[Boltzmann equation in PET-OMat, on a structure that the potential relaxed and DFT didn't] ZnO (zinc oxide) (space group No. 186), temperature: 300, grain: 20: mean lattice thermal conductivity in grains of 20 nm at 300 K by the Boltzmann equation in a learned potential = 9.27 W/(m K)
[DFT (r2SCAN)] Cs4BiSb3 (space group No. 2): density = 4.71 g/cm³, energy above competing phases = 0 meV/atom, cohesive energy = 2.18 eV/atom